thermal ALD of rhodium on Rh(111) with [RhCl(CO)2]2 as the precursor, followed by O2 and then CH3OH, doses: 10 Pa for 2 s then 100 Pa for 10 s then 100 Pa for 10 s, with 5 s purges; a mean-field microkinetic model on r²SCAN+rVV10//rev-vdW-DF2 (worse than guessing on published processes) (remark: this model missed its lab check; the model has no sink for the precursor's carbon, so any that stays limits growth; the slab's lower magnetic state isn't used; no growth of Rh; that may be false, as this functional puts deposition too far uphill); net Rh atom uptake per ALD cycle at 200 °C 0.00 atoms/nm²
ABC-type thermal ALD process (A = RhH(PF3)4, B = SiCl4, C = H2) for RhSi on Si-terminated RhSi(011) in the MnP structure (lattice constants b < a < c), doses: 10 Pa for 2 s then 100 Pa for 10 s then 100 Pa for 10 s, with 5 s purges; a mean-field microkinetic model on r²SCAN+rVV10//rev-vdW-DF2 (worse than guessing on published processes) (remark: this model missed its lab check; growth from the precursor alone may be false; self-limited growth); net Rh atom uptake per ALD cycle at 400 °C 0.22 atoms/nm²; net Si atom uptake per ALD cycle at 400 °C 0.22 atoms/nm²